Calculated properties

LAK on r2SCAN geometries run on hexagonal ZnO (P63mc) in which Pb substitutes for 1.39% of the Zn (dopant concentration 5.9×10²⁰ cm⁻³), regularly spaced neutral dopants, constrained to the pristine r2SCAN cell, no SO coupling (remark: not checked against measurements) finished: theoretical mean energy of the impurity band in the gap (above the valence band edge) = 0.56 eV, theoretical bottom of the impurity band in the gap (above the valence band edge) = 0.42 eV, theoretical top of the impurity band in the gap (above the valence band edge) = 0.59 eV, filling of the impurity band in the gap = 100 %, share on Pb of the impurity band in the gap = 22 %, share on Pb's neighbors of the impurity band in the gap = 56 %
HSE06 on r2SCAN geometries run on SiGe (F-43m) at 6.25% Se occupancy of the Ge site (1.5×10²¹ Se atoms per cm³), long-range-ordered alloy, regularly spaced neutral dopants, constrained to the pristine r2SCAN cell, no SO coupling (remark: not checked against measurements; its carriers are neither clearly free nor bound) finished: theoretical mean energy of the impurity band in the gap (above the valence band edge) = 0.94 eV, theoretical bottom of the impurity band in the gap (above the valence band edge) = 0.49 eV, theoretical top of the impurity band in the gap (above the valence band edge) = 1.29 eV, filling of the impurity band in the gap = 100 %, share on Se of the impurity band in the gap = 12 %, share on Se's neighbors of the impurity band in the gap = 32 %
r2SCAN on r2SCAN+rVV10 geometries run on 2H-WSe2 (space group P63/mmc) with Si replacing 2.08% of the Se atoms (6.7×10²⁰ cm⁻³), bulk layered structure, periodically repeated neutral impurities, r2SCAN+rVV10 lattice of the pure host, spin-orbit coupling not included (remark: not checked against measurements) finished: theoretical mean energy of the impurity band in the gap (above the valence band edge) = 0.72 eV, theoretical bottom of the impurity band in the gap (above the valence band edge) = 0.66 eV, theoretical top of the impurity band in the gap (above the valence band edge) = 0.85 eV, filling of the impurity band in the gap = 0.0 %, share on Si of the impurity band in the gap = 26 %, share on Si's neighbors of the impurity band in the gap = 24 %
TASK on r2SCAN geometries run on GaSb (F-43m) at 6.25% O occupancy of the Sb site (1.1×10²¹ O atoms per cm³), periodic array of neutral dopants, undoped r2SCAN+rVV10 lattice, site symmetry 3m, no SOC (remark: not checked against measurements; another form is close in energy, and other methods may prefer it; its carriers are neither clearly free nor bound) finished: theoretical mean energy of the impurity band in the gap (above the valence band edge) = 0.87 eV, theoretical bottom of the impurity band in the gap (above the valence band edge) = 0.01 eV, theoretical top of the impurity band in the gap (above the valence band edge) = 1.13 eV, filling of the impurity band in the gap = 50 %, share on O of the impurity band in the gap = 5 %, share on O's neighbors of the impurity band in the gap = 29 %
HSE06 on r2SCAN geometries run on ZnO (hexagonal, P63mc) with 6.25% As occupancy on the Zn site (2.6×10²¹ cm⁻³), neutral-dopant supercell, cell held at the pristine r2SCAN lattice, mirror-only site symmetry, spin-orbit coupling omitted (remark: not checked against measurements) finished: theoretical mean energy of the impurity band in the gap (above the valence band edge) = 0.06 eV, theoretical bottom of the impurity band in the gap (above the valence band edge) = -0.01 eV, theoretical top of the impurity band in the gap (above the valence band edge) = 0.11 eV, filling of the impurity band in the gap = 100 %, share on As of the impurity band in the gap = 16 %, share on As's neighbors of the impurity band in the gap = 53 %
HSE06 on r2SCAN geometries run on S-doped Si (Fd-3m, 7.7×10²⁰ cm⁻³, 1.56 at.% substitutional S), regularly spaced neutral dopants, constrained to the pristine r2SCAN cell, no SO coupling (remark: not checked against measurements; its carriers are neither clearly free nor bound) finished: theoretical mean energy of the impurity band in the gap (above the valence band edge) = 1.02 eV, theoretical bottom of the impurity band in the gap (above the valence band edge) = 0.60 eV, theoretical top of the impurity band in the gap (above the valence band edge) = 1.16 eV, filling of the impurity band in the gap = 100 %, share on S of the impurity band in the gap = 15 %, share on S's neighbors of the impurity band in the gap = 36 %
r2SCAN on r2SCAN+rVV10 geometries run on 2H-MoTe2 (P63/mmc) with 6.25% of the Te atoms replaced by I (1.6×10²¹ cm⁻³), bulk layered, fixed cell of the undoped crystal (r2SCAN+rVV10), periodic neutral dopants, 3m site, SOC excluded (remark: not checked against measurements; another form is close in energy, and other methods may prefer it; its carriers are neither clearly free nor bound) finished: theoretical mean energy of the impurity band in the gap (above the valence band edge) = 0.74 eV, theoretical bottom of the impurity band in the gap (above the valence band edge) = 0.41 eV, theoretical top of the impurity band in the gap (above the valence band edge) = 1.24 eV, filling of the impurity band in the gap = 47 %, share on I of the impurity band in the gap = 3 %, share on I's neighbors of the impurity band in the gap = 65 %
TASK on r2SCAN geometries run on Si3Ge (space group P-4m2) in which Cd replaces 2.08% of the Si atoms (7.5×10²⁰ cm⁻³), ordered alloy, periodic neutral dopants, 2Si+2Ge neighbor site, undoped r2SCAN lattice parameters, site sym. mm2, w/o SOC (remark: not checked against measurements; another form is close in energy, and other methods may prefer it; its carriers are neither clearly free nor bound; the valence band edge is ill-defined) finished: theoretical mean energy of the impurity band in the gap (above the valence band edge) = 0.14 eV, theoretical bottom of the impurity band in the gap (above the valence band edge) = -0.08 eV, theoretical top of the impurity band in the gap (above the valence band edge) = 0.38 eV, filling of the impurity band in the gap = 22 %, share on Cd of the impurity band in the gap = 13 %, share on Cd's neighbors of the impurity band in the gap = 29 %